Relaxed structures from a DFT study of interstitial Si at the C core of the 90° Shockley partial in SiC (F-43m)

They can include metastable forms and reference structures, such as a clean host or a free molecule. Learned potentials proposed many of the starting structures, and made any amorphous part.

The defect in the dipole's cell (C288Si289, charge +1, net moment 1 μB), relaxed in r2SCAN:
577
Lattice="15.0888 -15.1411 0.0158 16.9147 15.1411 -0.0209 0 0 12.3218" pbc="T T T"
C 15.723 -12.922 0.028
Si 17.47 -12.283 0.02
C 12.06 -10.408 0.019
C 17.402 -10.395 0.009
Si 13.845 -9.772 0.015
C 8.442 -7.878 0.018
C 13.824 -7.878 0.007
Si 22.7 -4.799 0.009
Si 6.599 -4.692 0.011
C 22.751 -2.901 0.007
C 27.837 -2.901 0.008
C 6.524 -2.803 0.008
Si 2.878 -2.195 0.02
C 2.63 -0.308 0.049
C 29.38 -0.332 0.001
Si 0.834 0.326 0.033
Si 6.054 0.36 0.019
C 27.277 2.162 0.032
Si 29.061 2.839 0.016
C 23.547 4.684 0.016
Si 25.353 5.339 0.009
Si 14.628 5.388 -0.01
Si 19.947 5.368 -0.006
C 14.633 7.267 -0.006
C 19.965 7.261 -0.004
Si 11.102 7.859 -0.003
Si 16.399 7.896 -0.007
Si 21.757 7.888 -0.001
C 11.076 9.731 0.014
C 16.36 9.782 -0.004
C 21.731 9.789 -0.006
Si 12.825 10.367 -0.004
Si 18.127 10.413 -0.005
C 18.032 12.301 -0.003
Si 14.473 12.913 -0.004
Si 24.522 -2.307 0.139
Si 10.911 0.502 0.13
Si 23.525 2.768 0.054
C 25.108 -0.487 0.693
Si 8.814 0.504 1.162
C 9.406 -2.731 1.446
C 26.603 -0.49 1.395
C 22.122 -0.386 1.442
C 20.035 -10.37 1.527
Si 16.511 -9.771 1.548
C 11.129 -7.882 1.549
C 16.49 -7.884 1.542
C 21.777 -7.888 1.526
Si 18.259 -7.254 1.537
Si 23.548 -7.308 1.534
Si 12.928 -7.25 1.547
C 23.542 -5.459 1.536
C 18.283 -5.371 1.532
C 7.548 -5.295 1.548
C 12.96 -5.349 1.544
Si 20.055 -4.761 1.531
Si 9.364 -4.657 1.507
Si 14.762 -4.728 1.54
C 20.128 -2.873 1.519
C 14.863 -2.834 1.539
Si 21.897 -2.281 1.527
Si 16.671 -2.203 1.528
Si 11.331 -2.149 1.522
C 16.896 -0.314 1.52
Si 13.491 0.334 1.55
Si 18.697 0.32 1.496
C 3.269 2.228 1.54
C 13.646 2.226 1.53
C 18.943 2.207 1.518
C 8.452 2.316 1.461
Si 20.773 2.824 1.524
Si 4.99 2.901 1.517
Si 10.203 2.943 1.516
Si 15.421 2.858 1.53
C 15.494 4.746 1.531
C 20.841 4.722 1.534
C 26.244 4.671 1.545
C 10.225 4.789 1.526
Si 6.701 5.394 1.5
Si 11.99 5.386 1.529
Si 17.273 5.377 1.531
C 11.987 7.252 1.536
C 17.289 7.266 1.535
C 22.667 7.257 1.544
Si 13.745 7.883 1.536
Si 19.069 7.899 1.536
C 13.707 9.763 1.542
C 19.039 9.792 1.537
Si 15.459 10.403 1.538
Si 20.821 10.431 1.536
C 15.363 12.289 1.539
Si 17.108 12.934 1.537
C 16.889 14.825 1.542
C 13.06 -12.931 1.569
Si 14.824 -12.292 1.564
C 14.742 -10.403 1.554
Si 11.135 -9.797 1.559
Si 7.544 -7.225 1.559
Si 25.288 -4.844 1.595
C 3.826 -2.814 1.561
Si 26.966 -2.331 1.568
Si 5.612 -2.144 1.571
C 5.343 -0.258 1.618
C 11.751 -0.298 1.582
Si 3.492 0.343 1.575
Si 30.176 0.317 1.553
C 24.364 2.118 1.634
Si 26.27 2.736 1.566
Si 22.651 5.339 1.558
C 25.261 -3.003 1.669
Si 23.864 0.248 1.827
C 9.091 -0.277 2.889
C 22.658 -3.046 3.044
Si 8.599 -2.103 3.02
C 19.506 -0.335 3.035
Si 21.291 0.265 2.958
Si 27.386 0.268 3.04
Si 7.582 2.941 3.01
C 7.584 4.794 3.033
C 15.723 -12.924 3.1
Si 17.472 -12.287 3.097
C 12.053 -10.417 3.095
C 17.398 -10.403 3.087
Si 13.838 -9.778 3.091
Si 19.152 -9.766 3.077
C 8.442 -7.878 3.097
C 13.822 -7.884 3.085
C 19.129 -7.894 3.075
Si 15.605 -7.256 3.081
Si 20.892 -7.287 3.068
Si 10.236 -7.225 3.085
C 15.636 -5.366 3.077
C 20.893 -5.429 3.067
C 10.254 -5.299 3.07
Si 22.66 -4.871 3.064
Si 12.075 -4.7 3.083
Si 17.418 -4.739 3.071
Si 6.652 -4.634 3.094
C 27.832 -2.891 3.12
C 12.156 -2.802 3.091
C 17.513 -2.849 3.065
C 6.646 -2.669 3.093
Si 2.868 -2.198 3.095
Si 14.01 -2.187 3.083
Si 19.295 -2.229 3.056
C 2.628 -0.307 3.096
C 14.28 -0.303 3.106
C 29.264 -0.329 3.057
Si 0.83 0.325 3.088
Si 10.862 0.348 3.085
Si 16.08 0.33 3.08
C 11.017 2.237 3.052
C 16.279 2.219 3.07
C 21.644 2.157 3.073
C 27.245 2.167 3.082
C 5.828 2.347 3.068
Si 29.04 2.826 3.076
Si 12.789 2.86 3.066
Si 18.077 2.851 3.065
C 12.847 4.742 3.07
C 18.157 4.744 3.071
C 23.543 4.692 3.117
Si 25.353 5.337 3.089
Si 9.347 5.387 3.059
Si 14.616 5.373 3.072
Si 19.953 5.373 3.074
C 9.343 7.236 3.06
C 14.625 7.257 3.076
C 19.975 7.273 3.075
Si 11.106 7.845 3.082
Si 16.394 7.891 3.076
Si 21.772 7.909 3.083
C 11.085 9.7 3.101
C 16.355 9.778 3.078
C 21.763 9.83 3.077
Si 12.819 10.368 3.091
Si 18.122 10.411 3.076
C 18.024 12.299 3.074
Si 14.455 12.923 3.076
Si 24.33 -2.354 3.192
Si 6.019 0.498 3.218
Si 23.52 2.777 3.157
C 23.775 -0.52 3.572
C 22.263 -0.547 4.285
Si 8.109 0.508 4.25
C 8.442 2.318 4.546
C 13.052 -12.928 4.634
Si 14.82 -12.295 4.636
C 14.74 -10.405 4.631
C 20.031 -10.372 4.626
Si 11.157 -9.771 4.634
Si 16.508 -9.775 4.626
C 11.141 -7.866 4.624
C 16.485 -7.889 4.621
C 21.775 -7.898 4.606
Si 18.252 -7.265 4.614
Si 23.548 -7.316 4.61
Si 7.546 -7.224 4.637
Si 12.936 -7.243 4.624
C 23.541 -5.474 4.602
C 18.272 -5.385 4.611
C 7.549 -5.297 4.633
C 12.967 -5.348 4.618
Si 20.042 -4.79 4.604
Si 25.283 -4.832 4.643
Si 9.363 -4.658 4.622
Si 14.767 -4.727 4.617
C 20.103 -2.91 4.592
C 3.807 -2.832 4.628
C 14.874 -2.838 4.615
C 9.4 -2.731 4.617
Si 21.87 -2.377 4.562
Si 16.681 -2.205 4.609
Si 26.92 -2.249 4.647
Si 5.576 -2.145 4.631
Si 11.289 -2.15 4.647
C 26.651 -0.355 4.644
C 16.924 -0.317 4.611
Si 13.425 0.346 4.641
Si 18.719 0.319 4.586
Si 30.16 0.32 4.602
C 3.258 2.226 4.627
C 13.634 2.229 4.612
C 18.95 2.21 4.607
Si 20.775 2.842 4.597
Si 26.345 2.817 4.638
Si 4.983 2.903 4.62
Si 10.196 2.9 4.591
Si 15.418 2.856 4.609
C 15.491 4.744 4.612
C 20.842 4.734 4.615
C 26.283 4.72 4.625
C 10.219 4.765 4.598
Si 22.655 5.344 4.645
Si 6.7 5.386 4.583
Si 11.984 5.373 4.612
Si 17.272 5.374 4.612
C 11.986 7.24 4.619
C 17.287 7.264 4.615
C 22.668 7.26 4.63
Si 13.743 7.88 4.619
Si 19.068 7.893 4.617
C 13.708 9.761 4.626
C 19.035 9.785 4.615
Si 15.458 10.407 4.618
Si 20.815 10.423 4.616
C 15.364 12.296 4.615
Si 17.109 12.937 4.612
C 16.892 14.829 4.602
C 25.238 -2.969 4.678
C 5.166 -0.284 4.685
C 11.569 -0.266 4.689
Si 3.424 0.333 4.653
C 24.552 2.151 4.683
Si 24.822 0.258 4.825
Si 21.473 0.303 5.859
C 7.827 -0.285 5.96
Si 20.891 -7.291 6.147
C 20.895 -5.432 6.146
C 10.272 -5.319 6.15
Si 22.671 -4.887 6.132
C 22.685 -3.064 6.101
C 17.524 -2.847 6.148
Si 19.319 -2.238 6.129
Si 8.318 -2.136 6.092
C 19.627 -0.343 6.087
Si 16.082 0.329 6.142
C 16.278 2.218 6.149
C 21.714 2.179 6.106
C 5.877 2.253 6.144
C 11.072 2.349 6.147
Si 7.591 2.929 6.098
Si 18.078 2.851 6.144
C 7.581 4.784 6.12
Si 9.347 5.38 6.137
C 9.341 7.235 6.141
C 15.715 -12.925 6.18
Si 17.464 -12.288 6.177
C 12.071 -10.395 6.177
C 17.395 -10.403 6.168
Si 13.85 -9.767 6.172
Si 19.146 -9.757 6.158
C 8.449 -7.869 6.178
C 13.827 -7.874 6.167
C 19.125 -7.889 6.155
Si 15.608 -7.252 6.163
Si 10.247 -7.227 6.165
C 15.637 -5.361 6.159
Si 6.6 -4.692 6.173
Si 12.088 -4.707 6.159
Si 17.42 -4.741 6.152
C 27.824 -2.868 6.179
C 6.524 -2.803 6.168
C 12.19 -2.818 6.156
Si 24.381 -2.358 6.212
Si 2.876 -2.194 6.177
Si 14.025 -2.192 6.156
C 2.621 -0.308 6.2
C 14.287 -0.308 6.156
C 29.358 -0.318 6.155
Si 0.821 0.325 6.178
Si 27.564 0.31 6.151
Si 6.054 0.359 6.179
C 27.297 2.204 6.173
Si 23.605 2.745 6.199
Si 12.822 2.906 6.152
Si 29.073 2.852 6.162
C 18.155 4.74 6.152
C 23.574 4.675 6.187
C 12.866 4.773 6.155
Si 14.627 5.389 6.153
Si 19.951 5.362 6.157
Si 25.372 5.352 6.167
C 14.633 7.268 6.158
C 19.967 7.258 6.159
Si 11.102 7.853 6.156
Si 16.398 7.898 6.155
Si 21.758 7.889 6.166
C 11.077 9.72 6.167
C 16.359 9.785 6.157
C 21.731 9.789 6.158
Si 12.815 10.385 6.161
Si 18.126 10.415 6.155
C 18.03 12.303 6.154
Si 14.465 12.93 6.153
Si 10.91 0.504 6.293
C 24.247 -0.504 6.398
Si 8.813 0.506 7.324
C 9.408 -2.729 7.607
Si 22.698 -0.475 7.595
Si 18.754 0.319 7.639
C 8.451 2.319 7.623
C 13.067 -12.921 7.725
Si 14.83 -12.289 7.722
C 14.746 -10.401 7.714
C 20.033 -10.373 7.688
Si 11.17 -9.76 7.719
Si 16.511 -9.774 7.708
C 11.146 -7.858 7.71
C 16.486 -7.89 7.703
C 21.775 -7.893 7.687
Si 18.251 -7.27 7.697
Si 23.548 -7.309 7.697
Si 7.548 -7.224 7.72
Si 12.941 -7.235 7.708
C 23.538 -5.458 7.699
C 18.267 -5.394 7.695
C 7.55 -5.294 7.709
C 12.968 -5.339 7.705
Si 20.032 -4.811 7.688
Si 25.289 -4.833 7.723
Si 9.366 -4.655 7.668
Si 14.769 -4.722 7.701
C 25.258 -2.965 7.737
C 20.086 -2.936 7.682
C 3.825 -2.812 7.721
C 14.873 -2.83 7.7
Si 21.872 -2.535 7.679
Si 16.686 -2.201 7.688
Si 26.961 -2.246 7.726
Si 5.611 -2.144 7.731
Si 11.333 -2.147 7.682
C 11.752 -0.296 7.743
C 16.933 -0.314 7.674
C 26.833 -0.346 7.735
Si 3.487 0.343 7.731
Si 13.492 0.335 7.71
Si 30.197 0.326 7.704
C 3.265 2.227 7.699
C 13.646 2.227 7.691
C 18.969 2.203 7.675
Si 20.805 2.81 7.672
Si 26.387 2.843 7.726
Si 4.987 2.899 7.678
Si 10.201 2.947 7.678
Si 15.422 2.859 7.69
C 15.494 4.746 7.692
C 20.856 4.711 7.691
C 26.297 4.734 7.708
C 10.222 4.796 7.689
Si 22.669 5.322 7.718
Si 6.7 5.391 7.661
Si 11.988 5.39 7.693
Si 17.273 5.377 7.691
C 22.674 7.247 7.707
C 11.985 7.257 7.7
C 17.289 7.267 7.695
Si 13.743 7.889 7.696
Si 19.07 7.898 7.696
C 13.705 9.771 7.7
C 19.039 9.792 7.697
Si 15.459 10.409 7.696
Si 20.821 10.433 7.697
C 15.366 12.297 7.694
Si 17.112 12.938 7.693
C 16.901 14.828 7.694
C 5.34 -0.258 7.777
Si 25.091 0.266 7.798
C 24.603 2.131 7.769
C 23.987 -0.537 9.057
C 9.09 -0.276 9.05
C 17.4 -10.403 9.249
Si 19.154 -9.768 9.239
C 13.831 -7.873 9.248
C 19.129 -7.896 9.237
Si 15.611 -7.251 9.244
Si 20.893 -7.293 9.232
Si 10.242 -7.218 9.247
C 15.641 -5.361 9.24
C 20.894 -5.435 9.234
C 10.256 -5.294 9.232
Si 12.079 -4.696 9.245
Si 17.421 -4.739 9.235
C 17.523 -2.847 9.231
Si 14.015 -2.185 9.242
Si 19.308 -2.234 9.22
Si 8.598 -2.102 9.18
C 19.533 -0.338 9.198
Si 0.837 0.327 9.249
Si 10.861 0.349 9.245
Si 16.091 0.33 9.23
Si 21.291 0.331 9.22
C 11.016 2.24 9.212
C 16.285 2.219 9.225
C 21.684 2.184 9.249
C 5.826 2.349 9.23
Si 18.085 2.85 9.217
Si 7.582 2.944 9.172
Si 12.788 2.862 9.226
C 12.846 4.745 9.231
C 18.161 4.742 9.227
C 7.584 4.798 9.197
Si 25.372 5.346 9.25
Si 9.346 5.396 9.224
Si 14.616 5.374 9.231
Si 19.958 5.366 9.23
C 9.341 7.251 9.231
C 14.625 7.258 9.234
C 19.977 7.269 9.233
Si 11.103 7.865 9.241
Si 16.394 7.892 9.234
Si 21.774 7.906 9.24
C 16.356 9.78 9.235
C 21.763 9.829 9.236
Si 12.823 10.384 9.243
Si 18.123 10.413 9.235
C 18.026 12.301 9.233
Si 14.48 12.932 9.239
C 15.724 -12.923 9.263
Si 17.473 -12.287 9.259
C 12.077 -10.393 9.261
Si 13.855 -9.764 9.255
C 8.447 -7.874 9.26
Si 22.669 -4.903 9.258
Si 6.652 -4.634 9.255
C 22.678 -3.082 9.271
C 27.842 -2.87 9.26
C 12.159 -2.799 9.251
C 6.645 -2.668 9.254
Si 24.376 -2.431 9.259
Si 2.87 -2.196 9.255
C 2.632 -0.306 9.256
C 14.288 -0.301 9.261
C 29.389 -0.315 9.261
Si 27.601 0.322 9.268
C 27.311 2.212 9.267
Si 23.606 2.711 9.298
Si 29.085 2.857 9.251
C 23.575 4.651 9.267
C 11.079 9.734 9.253
Si 6.017 0.499 9.379
C 23.575 -0.314 10.382
Si 8.108 0.509 10.411
C 22.164 -0.442 10.706
C 8.442 2.319 10.707
Si 6.703 5.393 10.749
C 13.069 -12.923 10.816
Si 14.833 -12.288 10.808
C 14.748 -10.399 10.797
C 20.034 -10.367 10.789
Si 11.164 -9.766 10.799
Si 16.514 -9.77 10.79
C 11.142 -7.864 10.787
C 16.491 -7.883 10.784
C 21.781 -7.887 10.773
Si 18.26 -7.257 10.778
Si 23.553 -7.302 10.792
Si 7.545 -7.226 10.798
Si 12.938 -7.24 10.786
C 23.551 -5.451 10.802
C 18.282 -5.374 10.776
C 7.548 -5.298 10.794
C 12.968 -5.346 10.78
Si 20.053 -4.776 10.772
Si 25.291 -4.806 10.814
Si 9.362 -4.658 10.784
Si 14.768 -4.726 10.779
C 20.122 -2.887 10.769
C 25.253 -2.916 10.829
C 3.807 -2.831 10.789
C 14.873 -2.837 10.776
C 9.399 -2.732 10.778
Si 21.891 -2.365 10.772
Si 16.679 -2.203 10.769
Si 26.961 -2.247 10.793
Si 5.576 -2.145 10.792
Si 11.289 -2.15 10.806
C 26.748 -0.353 10.767
C 5.167 -0.283 10.846
C 11.571 -0.266 10.847
C 16.917 -0.315 10.766
Si 3.425 0.335 10.817
Si 13.427 0.346 10.797
Si 18.705 0.323 10.751
Si 30.225 0.325 10.792
C 3.259 2.228 10.79
C 13.635 2.228 10.769
C 18.949 2.21 10.758
Si 20.774 2.845 10.769
Si 26.379 2.828 10.811
Si 4.984 2.906 10.782
Si 10.197 2.901 10.751
Si 15.419 2.855 10.764
C 15.492 4.744 10.769
C 20.841 4.734 10.777
C 26.288 4.723 10.792
C 10.219 4.767 10.759
Si 22.657 5.333 10.79
Si 11.983 5.379 10.771
Si 17.273 5.374 10.768
C 11.984 7.251 10.777
C 17.287 7.263 10.773
C 22.67 7.253 10.781
Si 13.745 7.881 10.775
Si 19.068 7.893 10.774
C 13.71 9.759 10.777
C 19.035 9.785 10.774
Si 15.462 10.403 10.777
Si 20.815 10.423 10.775
C 15.373 12.291 10.778
Si 17.12 12.936 10.778
C 16.931 14.83 10.781
C 24.579 2.135 10.9
Si 25.057 0.303 11.311
C 7.827 -0.285 12.12
Si 19.154 -9.745 12.321
C 19.139 -7.87 12.318
Si 15.608 -7.252 12.325
Si 20.907 -7.261 12.313
Si 10.241 -7.234 12.328
C 15.638 -5.361 12.321
C 20.925 -5.382 12.314
C 10.268 -5.324 12.311
Si 12.084 -4.711 12.32
Si 17.421 -4.735 12.316
C 12.186 -2.82 12.316
C 17.518 -2.844 12.31
Si 14.019 -2.193 12.315
Si 19.303 -2.22 12.305
Si 8.318 -2.137 12.253
C 14.28 -0.309 12.314
C 19.55 -0.33 12.271
Si 16.071 0.329 12.3
Si 21.367 0.281 12.265
Si 27.594 0.266 12.315
C 16.274 2.217 12.306
C 21.66 2.168 12.29
C 5.879 2.254 12.306
C 11.074 2.346 12.305
Si 7.592 2.93 12.259
Si 12.823 2.905 12.31
Si 18.073 2.852 12.301
C 18.153 4.741 12.31
C 7.584 4.786 12.282
C 12.867 4.773 12.312
Si 9.35 5.379 12.299
C 9.346 7.232 12.307
